DFT results

Ba2AuTe2F2 in P-4m2, Br substituting for Te, 1 in 8 | PBEsol | substitution energy -1.64 eV
MnPd9Ag2 intermetallic in P4/mmm, Fe on the Pd site (site 1 of 4), 1/18 substitution | PET-OMat-S (machine-learned potential) | substitution energy 0.05 eV
GdNiZn intermetallic in P31m, Ag on the Ni site (9-fold site), 1/9 substitution | PET-OMat-S (machine-learned potential) | substitution energy 0.49 eV
LaLuSc2O6 in Imm2, Hf substituting for Sc, 1 in 6 | r²SCAN+rVV10 | substitution energy 2.05 eV
calcium zinc gallium silicide (Ca2Zn4Ga3Si) in P-4m2, Al on the Zn site (site 3 of 3), 1/12 substitution | PET-OMat-S (machine-learned potential) | substitution energy 0.04 eV
PdAu4Ag4 intermetallic in I4/mmm, Pt on the Ag site, 1/12 substitution | PET-OMat-S (machine-learned potential) | substitution energy 0.16 eV
Nb2WCN2 in P-6m2, S on the N site, 1/8 substitution | optB88-vdW (remark: doubtful: it includes the strain energy of another functional's geometry) | substitution energy 2.33 eV
Hf2NiAl3 intermetallic in P63/mmc, Zr on the Hf site, 1/12 substitution | MACE-MPA-0 (machine-learned potential) | substitution energy -0.19 eV